DFT results

crystal & space group & system & method & theoretical energy gap [eV] & lab value \\
\hline
PtHfS$_{2}$Se$_{2}$ & - & 2D form & r²SCAN & 0.84 & - \\
Pd$_{3}$Co$_{3}$FeMn & P4mm & -0.8% biaxial strain in the (001) plane & GGA-PBE & 0.00 & - \\
In$_{4}$ZnMgO$_{8}$ & F$\bar{4}$3m & at 6 GPa & HSE06@PBE & 3.19 & - \\
Ge$_{3}$Si$_{3}$N$_{8}$ & R$\bar{3}$m & -1.2% uniaxial strain along [0001] & HSE06@PBE & 3.95 & - \\
CaTiO3 & Pm-3m & - & GW (G0W0@PBEsol) & 3.42 & CaTiO3 (orthorhombic, Pnma): band gap 3.6 eV \\
CdHgC2S6 & R-3 & - & r2SCAN+rVV10 & 0.47 & - \\
SnPbI$_{4}$ & R$\bar{3}$m & +1% biaxial strain in the (0001) plane & optB88-vdW & 2.00 & - \\
β-Ge3N4 & P63/m & -1% biaxial strain in the (0001) plane & GGA-PBE & 2.02 & - \\